Computed values

At the r2SCAN+D3(BJ) level, Te2As2S in C2/m, monoclinic shows a Hill shear modulus of 23.55 GPa, a polycrystalline Young's modulus (Hill) of 58.15 GPa and a νH of 0.234.